## substitutional C on the O site near the a-SiO₂/a-InGaZnO₄ interface, model 2, within non-crystalline InGaZnO₄, 3.4 Å from interface no. 2
TASK results
remark: one site in one model; one charge is only metastable; the glass itself may hold the carrier; includes a wider rearrangement of the stack; its depth differs with its charge; the same calculation in HSE06 missed its lab check
transition level above valence band of amorphous InGaZnO4 (+4/+3): 3.00 eV

## substitutional Ga on an Hf site near the amorphous HfO₂/amorphous InGaZnO₄ interface, within a-HfO₂, 0.6 Å beyond interface 2, first shell of 8 O
HSE06 results
remark: one site in one model; a metastable level; involves a charge at which the stack's own anions bond to each other; this method missed its lab check
transition level above valence band of amorphous InGaZnO4 (+1/0): 1.72 eV
transition level below conduction band of amorphous InGaZnO4 (+1/0): 0.91 eV
transition level above valence band of amorphous HfO2 (+1/0): 1.20 eV
transition level below conduction band of amorphous HfO2 (+1/0): 4.35 eV